Calculated properties

According to GGA-PBEsol, BaIn2S2Se2 (space group Cccm) has a polycrystalline transverse sound velocity of 1.858 km s⁻¹ and a ΘD (elastic) of 200.3 K. According to PET-OMAD-S (machine-learned potential), Mg2CdZnTe4 (space group P-4m2) (+3% (110) biaxial strain) has an atomic volume of 33 Å³ per atom.